Q: What does ωB97M-V/SMD//B3LYP-D4 with no outer waters give for the aqueous [Ga(HP2O7)(OH)(H2O)3]⁻ ion (octahedral, singlet, ligand bound by 2 phosphoryl O, protonated at phosphoryl O; ligand, in any protonation state: pyrophosphate)?
A: The lowest Wiberg bond order from Ga to the ligand's phosphoryl O is 0.45, the highest Wiberg bond order from Ga to the ligand's phosphoryl O is 0.48, the WBO(Ga–OH) is 0.56, the lowest Ga–O(H2O) WBI is 0.34 and the largest Ga–water Wiberg bond order is 0.37.

Task: estimate the ωB97M-V/SMD//B3LYP-D4 with no outer waters result for [Ga(H2P2O7)(H2O)4]+ in aqueous media (octahedral, singlet, ligand bound by 2 phosphoryl O, protonated at phosphoryl O ×2; ligand, in any protonation state: pyrophosphate).
Answer: lowest Wiberg bond order from Ga to the ligand's phosphoryl O 0.48, highest Wiberg bond order from Ga to the ligand's phosphoryl O 0.49 and Wiberg index of the gallium–water bond 0.38